Computed values

polar orthorhombic (Pca21) HfO2 with Ce on 3.12% of the cation sites, stress-free, one quasi-random Hf31CeO64 cell by GGA-PBEsol (remark: not checked against measurements) -> average high-frequency dielectric constant ε∞ 5.23
gas-phase reaction e + SnH3(SH) → SH⁺ + SnH3 + 2e by CCSD(T)//ωB97X-D3(BJ) (remark: not checked against measurements) -> thermochemical onset at 0 K 13.44 eV
amorphous In-Ga-Zn-O (In:Ga:Zn = 2:1:2), O atom (bonded to 3 In and 1 Ga; to 1 In, 1 Ga and 1 Zn without the defect; 2.55 Å from the defect) at interstitial H (charge -1; as H on metal; nearest metals Zn at 1.6 Å, Ga at 1.8 Å, In at 3.0 Å, Zn at 3.5 Å and In at 3.5 Å) by r2SCAN meta-GGA (remark: such values missed their lab check; a learned potential made the glass; usually not the lowest form at this charge; includes a lasting rearrangement of the glass) -> oxygen-17 quadrupolar coupling C_Q -2.95 MHz, EFG asymmetry parameter η 0.48
Au/o-HfO2/Au stack in short circuit ((001)-oriented Pca2_1 film, (111)-oriented metal), 8 cation planes thick, fcc Au strained to fit the film, abrupt single-domain model, polarization counted from cubic fluorite, at the interface that the polarization points toward by r²SCAN+rVV10 (remark: not checked against measurements; an electrode reconstructed; the film reconstructed here) -> surface density of contacts between the film's Hf and the electrode's Au 22.9 per nm², shortest Hf(film)–Au(electrode) distance 2.83 angstrom, average length of interfacial contacts between Hf atoms of the film and Au atoms of the electrode 3.27 angstrom
amorphous-phase Si3N4, reaction Si-N + H2 → Si-H + H-N of one molecule with one Si-N bond, at a typical 1.74 Å bond making Si–N–Si angles of 109° and 130°, target Si bonded to 4 N, leaving N to 3 Si by PBE0-D3(BJ) on r²SCAN+rVV10 geometries (remark: a learned potential made the glass; the attacked bond doesn't fully break) -> calculated electronic gap of the cell at k = 0 in the transition state (TS) 4.95 eV, calculated Γ-point electronic gap of the cell in the reaction's final state 4.95 eV
pyridine adsorbed on bare Ge(100), with buckled dimers (p(2×2)), coverage 0.78 per nm², intact by RPA+rSE@PBEsol//r²SCAN+rVV10 (remark: this method missed its lab check) -> E_ads (negative for stable adsorption) -1.47 eV
amorphous In-Ga oxide (In:Ga = 1:1), Ga atom (bonded to 5 O; 2.95 Å from the defect) at interstitial H (charge +1; as a hydroxyl; nearest metals In at 2.7 Å, In at 2.7 Å, In at 2.9 Å, Ga at 2.9 Å and In at 3.0 Å) by LAK on r²SCAN geometries (remark: such values missed their lab check; a learned potential made the glass) -> gallium-71 quadrupolar coupling C_Q 19.2 MHz
CH3-precovered (4.1 nm⁻²), Al-terminated θ-CuAl2(001) with adsorbed CuCl, lateral cell area: 1.46 nm² by optB88-vdW//rev-vdW-DF2 (remark: the same calculation in rev-vdW-DF2 missed its lab check on clean surfaces; the surface itself rearranges; an adsorbed state may be short-lived; it may split as it lands) -> adsorption energy (negative values indicate binding) -3.26 eV, adsorption energy difference from the bare surface (positive if weaker) 0.08 eV